Simulation summary

formula & symmetry & case & theory & remark & result \\
\hline
TiF & - & point defect Br$_\text{F}$ in a sheet, substitution level 1/18 & r2SCAN & - & density of states within about 0.4 eV of the Fermi level 0.421 states/eV per atom \\
rock-salt ThC & Fm-3m & (001) surface, 7.9 Å film & HSE06 & - & work function 3.02 eV \\
AgIn5S4Se4 & P-42m & P substituting for Se, 1 in 8 & vdW-DF2 & doubtful: it includes the strain energy of another functional's geometry & substitution energy 1.31 eV \\
AlAuTi & P6$_{3}$/mmc & (11$\bar{2}$0) slab, slab thickness = 4.4 Å & r2SCAN+D3(BJ)+SOC & - & density of states within about 0.2 eV of the Fermi level 1.064 states/eV per atom \\
RuRh2Pd & R-3m & (10-10) surface, 7.7 Å film & MACE-MPA-0 (machine-learned potential) & - & surface energy 2.21 J/m² \\
GaAlAu$_{6}$Sr$_{4}$ & Fmm2 & - & HSE12s & - & volume 25.9 Å³ per atom \\
V$_{2}$Nb$_{4}$C$_{3}$ & - & thin film exposing the (10$\bar{1}$0) face, ~9 Å thick ({11-20} of the parent hexagonal lattice), outermost Nb replaced by W & PBEsol & - & mean distance to the nearest neighbour 2.052 Å; height between the outermost atoms 7.608 Å; distance from a replaced site to the nearest atom of the rest of the film 2.028 Å \\
In2PbF4 & I4/mmm & sheet, 3 layers & rVV10 & - & electron affinity 3.46 eV \\
In$_{2}$Mg$_{3}$Ca$_{3}$ & P$\bar{6}$2m & - & PBEsol & - & density of states within about 0.4 eV of the Fermi level 0.644 states/eV per atom \\
Sn$_{2}$Ge$_{2}$S$_{3}$Se$_{5}$ & Pm & two-dimensional (2D) nanosheet, 2-layer & PBEsol+D3 & - & calculated smallest direct gap 0.375 eV \\
CrNaF$_{6}$ & Fm$\bar{3}$m & point defect Ca$_\text{Na}$, substitution level 1/4 & r2SCAN+rVV10 & doubtful: the run may have ended in a false, metastable or unconverged electronic or spin state & substitution energy -5.92 eV \\
GaNi$_{5}$As & P4/mmm & - & LDA & - & density of states within about 0.4 eV of the Fermi level 0.447 states/eV per atom \\